Simulation summary

r2SCAN on r2SCAN+rVV10 geometries predicts that an F atom (bonded to Si of the surface) of reacted hexafluorobutadiene (split into C4F5 (on Ni and Si) and F (on Si)) on bare (010) surface of NiSi (space group Pnma, b < a and b < c) (adsorbate coverage of 0.89 per nm²) (remark: the thin slab distorts; the surface is metastable, as it has a lower form; other products may be lower) has a Bader charge of F (ground state) of -0.87 e, a Bader charge of F (with the core hole, counting its charge) of -0.09 e and an adsorbate's gain of Bader electrons with the core hole (which overstates the charge transfer) of 0.31.
r2SCAN on r2SCAN+rVV10 geometries gives an F atom (bonded to Mo; one of 4 alike) of intact adsorbed MoF6 on bare, unpassivated amorphous InGaZnO4 (adsorbate coverage of 0.86 per nm²) (remark: one small patch, and a learned potential made the glass; partly dissociated, with a bond stretched by over 18%; a bond of the surface opens; less sure, as electrons probably drifted into a level that the hole pulls down) a Bader charge of F (with the core hole, counting its charge) of 0.06 e and an adsorbate's gain of Bader electrons with the core hole (which overstates the charge transfer) of 0.40.